[r²SCAN] HfZrO4 (HZO) (space group P-1, no. 2), P dopant on an O site, an ordered alloy, on the 2i site with 1 Hf + 2 Zr + 1 O neighbours at a mean 2.20 Å: d_min(P–Hf), q = -1 = 2.38 angstrom, off-center displacement of P (charge state -1) = 0.87 angstrom